First-principles data

compound  space group  method  result
Sr4Mo3O10 (strontium molybdenum oxide)  No. 71  r2SCAN+U  formation energy -2.67 eV/atom
Sr-Hf-Pt-Ga compound Sr2HfPt4Ga3  No. 115  r2SCAN meta-GGA  electrons per atom (filled shells, Ga 4p) 2.4; band centre from the Fermi level (filled shells, Ga 4p) -3.24 eV
Sr2ScInTe5  Cmc21  r2SCAN+rVV10  band centre from the valence band top (filled shells, Te 5s) -10.46 eV; electrons per atom (filled shells, Te 5p) 4.9; band centre from the valence band top (filled shells, Te 5p) -1.98 eV
Mg-Al compound Mg2Al3  No. 166  r2SCAN meta-GGA  absorption of a small sphere in water (400 to 700 nm) 3.3 μm²/μm³; absorption of a small sphere in water (700 to 1350 nm) 0.90 μm²/μm³
Fe-Ir-Pt compound FeIr2Pt  No. 119  r2SCAN meta-GGA  shear modulus 141 GPa; Young's modulus 365 GPa; Poisson ratio 0.29; density 18.8 g/cm³; hydrostatic bulk modulus 289 GPa; universal anisotropy index 0.45
As4SiSr4  No. 218  r2SCAN+rVV10 shifted to the HSE06 gap  refractive index at long wavelengths 2.85; electronic permittivity 8.10; refractive index at 589 nm 3.57; onset of direct absorption at 1 per μm 1.88 eV; calculated onset above band gap 0.15 eV; onset of direct absorption at 10 per μm 2.26 eV
C15 Laves phase BaPt2  -  r2SCAN meta-GGA  plasma frequency 3.40 eV; rms Fermi velocity 4.65 ×10⁵ m/s; resistivity times mean free path 20.5 ×10⁻¹⁶ Ω m²
Y6PtO12 (yttrium platinum oxide)  No. 148  r2SCAN meta-GGA  cohesive energy with spin-orbit coupling 6.52 eV/atom
Tl2Cu2Hf3Se8 (thallium copper hafnium selenide)  No. 12  r2SCAN+rVV10 shifted to the HSE06 gap  refractive index at long wavelengths 3.09; electronic permittivity 9.53; refractive index at 589 nm 3.59; birefringence at long wavelengths 0.280; birefringence at 589 nm 0.540; onset of direct absorption at 1 per μm 1.43 eV
CePaCo2P2 (cerium protactinium cobalt phosphide)  No. 164  r2SCAN meta-GGA  states at the Fermi level 0.44 per eV per atom
LiRaH3 (lithium radium hydride)  No. 221  r2SCAN meta-GGA  formation energy -0.56 eV/atom
BaO10  No. 123  r2SCAN+rVV10  volume 17.6 Å³/atom
MgRhIn3  Cmcm  r2SCAN meta-GGA  width of hyperbolic range 0.00 eV; mean interband ε2 from 800 to 2500 nm 49
AmCrOS2  No. 12  r2SCAN shifted to the HSE06 gap  refractive index at long wavelengths 3.05; electronic permittivity 9.32; refractive index at 589 nm 3.45; birefringence at long wavelengths 0.420; birefringence at 589 nm 0.480; onset of direct absorption at 1 per μm 1.56 eV
Ba2Pt4SnAs3  P-4m2  r2SCAN meta-GGA  states at the Fermi level per eV per atom of its element (Ba 5d) 0.47; states at the Fermi level per eV per atom of its element (Pt 5d) 0.47; states at the Fermi level per eV per atom of its element (Sn 5s) 0.13; states at the Fermi level per eV per atom of its element (Sn 5p) 0.42; states at the Fermi level per eV per atom of its element (As 4s) 0.072; states at the Fermi level per eV per atom of its element (As 4p) 0.55
MoMnB3 (molybdenum manganese boride)  No. 63  r2SCAN meta-GGA  interband ε2 (3 eV) 14; interband ε2 (5 eV) 10
C10H14O2  No. 14  r2SCAN+rVV10  mean Bader basin volume (C) 9.7 Å³; mean Bader basin volume (H) 6.5 Å³; mean Bader basin volume (O) 13.4 Å³
K2(NO2)(NO3)  P1  r2SCAN meta-GGA  electron effective mass 7.10 m_e
BCCo2La  No. 63  r2SCAN meta-GGA  formation energy 0.03 eV/atom
TaCrZn  R-3m  r2SCAN meta-GGA  resistivity times mean free path along worst axis 35.5 ×10⁻¹⁶ Ω m²; spin polarisation of current -14 %
Mn-Pd-Ga compound Mn2Pd9Ga  No. 123  r2SCAN meta-GGA  magnetisation 0.65 T; spin polarisation at Fermi level -30 %
Zr-Pd-Ga compound Zr2PdGa8  No. 123  r2SCAN meta-GGA  field gradient Vzz (Zr) -2.43 ×10²¹ V/m²; field gradient's asymmetry (Zr) 0.00; quadrupole coupling size (Zr) 10.3 MHz; highest NQR line (Zr) 3.10 MHz; field gradient Vzz (Pd) 2.24 ×10²¹ V/m²; field gradient's asymmetry (Pd) 0.00
Y-Sc-Pd-Au compound YScPdAu  No. 38  r2SCAN meta-GGA  elastic constant (C11) 140 GPa; elastic constant (C12) 72.1 GPa; elastic constant (C13) 96.9 GPa; elastic constant (C22) 105 GPa; elastic constant (C23) 79.4 GPa; elastic constant (C33) 147 GPa
La3ZrSb5 (lanthanum zirconium antimonide)  No. 193  r2SCAN+rVV10  electrons per atom (filled shells, La 5d) 2.1; electrons per atom (filled shells, La 4f) 0.2; band centre from the Fermi level (filled shells, La 4f) -1.40 eV; electrons per atom (filled shells, Zr 4d) 3.1; band centre from the Fermi level (filled shells, Zr 4d) -2.22 eV; electrons per atom (filled shells, Sb 5s) 1.6